{"compound": "Hg6Se4TeS", "space_group": "Cm", "method": "PBEsol", "bulk modulus B0 [GPa]": 50}
{"compound": "ScGe2TaO6", "space_group": "Amm2", "method": "r2SCAN", "bulk modulus B0 [GPa]": 107}
{"compound": "ScGeSe3", "space_group": "R-3", "method": "HSE06+D3(BJ)", "bulk modulus B0 [GPa]": 38}
{"compound": "In3Ga2As4P", "space_group": "R3m", "method": "PET-OMAD-S (machine-learned potential)", "bulk modulus B0 [GPa]": 59}
{"compound": "Cd3Hg2SeTe4", "space_group": "I-4m2", "method": "PET-OMat-S+D3(BJ) (machine-learned potential)", "bulk modulus B0 [GPa]": 40}
{"compound": "SrYAgSeTe2", "space_group": "Cmcm", "method": "PBEsol", "bulk modulus B0 [GPa]": 47}
{"compound": "Ti2MoCu", "space_group": "Fm-3m", "method": "PET-OMat-S (machine-learned potential)", "bulk modulus B0 [GPa]": 144}
{"compound": "Al4As3Sb", "space_group": "P3m1", "method": "SG4", "bulk modulus B0 [GPa]": 67}
{"compound": "TaMoW6", "space_group": "P4/mmm", "method": "PBEsol", "bulk modulus B0 [GPa]": 305}
{"compound": "Mg3Au4Sn", "space_group": "Im-3m", "method": "PBEsol", "bulk modulus B0 [GPa]": 94}
{"compound": "Cu2CdSiSeTe3", "space_group": "Cm", "method": "PBEsol", "bulk modulus B0 [GPa]": 59}
{"compound": "MgYGaO4", "space_group": "Imma", "method": "PBEsol", "bulk modulus B0 [GPa]": 154}